Calculated properties

Q: What does r²SCAN+U give for CuNi₃O₄ (Cmmm)?
A: The one-dimensional r.m.s. amplitude of vibration of copper atoms at 298 K is 0.067 angstrom, the one-dimensional r.m.s. amplitude of vibration of nickel atoms at 298 K is 0.063 angstrom and the one-dimensional r.m.s. amplitude of vibration of oxygen atoms at 298 K is 0.072 angstrom.

Task: estimate the DFT-r2SCAN result for Ca₃Pd₄Ge₄ (Immm).
Answer: one-dimensional r.m.s. amplitude of vibration of calcium atoms at 298 K 0.106 angstrom, one-dimensional r.m.s. amplitude of vibration of palladium atoms at 298 K 0.101 angstrom and one-dimensional r.m.s. amplitude of vibration of germanium atoms at 298 K 0.097 angstrom

Q: What does DFT-r2SCAN give for melilite-type Dy₂Be₂GeO₇?
A: The one-dimensional r.m.s. amplitude of vibration of dysprosium atoms at 298 K is 0.064 angstrom, the one-dimensional r.m.s. amplitude of vibration of beryllium atoms at 298 K is 0.070 angstrom, the one-dimensional r.m.s. amplitude of vibration of germanium atoms at 298 K is 0.056 angstrom and the one-dimensional r.m.s. amplitude of vibration of oxygen atoms at 298 K is 0.074 angstrom.

Task: estimate the r²SCAN+rVV10 result for SrLaCuTe2Se (Cmcm).
Answer: one-dimensional r.m.s. amplitude of vibration of strontium atoms at 298 K 0.122 angstrom, one-dimensional r.m.s. amplitude of vibration of lanthanum atoms at 298 K 0.096 angstrom, one-dimensional r.m.s. amplitude of vibration of copper atoms at 298 K 0.147 angstrom, one-dimensional r.m.s. amplitude of vibration of tellurium atoms at 298 K 0.102 angstrom and one-dimensional r.m.s. amplitude of vibration of selenium atoms at 298 K 0.096 angstrom

Q: What does DFT-r2SCAN give for Ca2BN2H (Pnma)?
A: The one-dimensional r.m.s. amplitude of vibration of calcium atoms at 298 K is 0.093 angstrom, the one-dimensional r.m.s. amplitude of vibration of boron atoms at 298 K is 0.088 angstrom, the one-dimensional r.m.s. amplitude of vibration of nitrogen atoms at 298 K is 0.101 angstrom and the one-dimensional r.m.s. amplitude of vibration of hydrogen atoms at 298 K is 0.157 angstrom.

Q: What does DFT-r2SCAN give for Ca₇IrN₆ (Ibam)?
A: The one-dimensional r.m.s. amplitude of vibration of calcium atoms at 298 K is 0.085 angstrom, the one-dimensional r.m.s. amplitude of vibration of iridium atoms at 298 K is 0.067 angstrom and the one-dimensional r.m.s. amplitude of vibration of nitrogen atoms at 298 K is 0.087 angstrom.

Q: What does r²SCAN+rVV10 give for tin monoxide (SnO) (Pmn2₁)?
A: The one-dimensional r.m.s. amplitude of vibration of tin atoms at 298 K is 0.117 angstrom and the one-dimensional r.m.s. amplitude of vibration of oxygen atoms at 298 K is 0.124 angstrom.

Task: estimate the DFT-r2SCAN result for BAM (aluminum magnesium boride).
Answer: one-dimensional r.m.s. amplitude of vibration of magnesium atoms at 298 K 0.120 angstrom, one-dimensional r.m.s. amplitude of vibration of aluminum atoms at 298 K 0.069 angstrom and one-dimensional r.m.s. amplitude of vibration of boron atoms at 298 K 0.058 angstrom

Task: estimate the DFT-r2SCAN result for Ba₂RuO₂Se₂ (C2/m).
Answer: one-dimensional r.m.s. amplitude of vibration of barium atoms at 298 K 0.094 angstrom, one-dimensional r.m.s. amplitude of vibration of ruthenium atoms at 298 K 0.077 angstrom, one-dimensional r.m.s. amplitude of vibration of oxygen atoms at 298 K 0.095 angstrom and one-dimensional r.m.s. amplitude of vibration of selenium atoms at 298 K 0.090 angstrom

Task: estimate the DFT-r2SCAN result for TiFeSb (F4̄3m).
Answer: one-dimensional r.m.s. amplitude of vibration of titanium atoms at 298 K 0.077 angstrom, one-dimensional r.m.s. amplitude of vibration of iron atoms at 298 K 0.069 angstrom and one-dimensional r.m.s. amplitude of vibration of antimony atoms at 298 K 0.068 angstrom

Task: estimate the DFT-r2SCAN result for SrCa₅O₆ (C2/m).
Answer: one-dimensional r.m.s. amplitude of vibration of strontium atoms at 298 K 0.069 angstrom, one-dimensional r.m.s. amplitude of vibration of calcium atoms at 298 K 0.073 angstrom and one-dimensional r.m.s. amplitude of vibration of oxygen atoms at 298 K 0.079 angstrom

Q: What does DFT-r2SCAN give for antifluorite lithium selenide?
A: The one-dimensional r.m.s. amplitude of vibration of lithium atoms at 298 K is 0.130 angstrom and the one-dimensional r.m.s. amplitude of vibration of selenium atoms at 298 K is 0.097 angstrom.

Task: estimate the r²SCAN+rVV10 result for Ba₄Sb₂O (I4mm).
Answer: one-dimensional r.m.s. amplitude of vibration of barium atoms at 298 K 0.119 angstrom, one-dimensional r.m.s. amplitude of vibration of antimony atoms at 298 K 0.109 angstrom and one-dimensional r.m.s. amplitude of vibration of oxygen atoms at 298 K 0.120 angstrom

Q: What does r²SCAN+rVV10 give for Sr₅CaS₆ (C2/m)?
A: The one-dimensional r.m.s. amplitude of vibration of strontium atoms at 298 K is 0.090 angstrom, the one-dimensional r.m.s. amplitude of vibration of calcium atoms at 298 K is 0.096 angstrom and the one-dimensional r.m.s. amplitude of vibration of sulfur atoms at 298 K is 0.092 angstrom.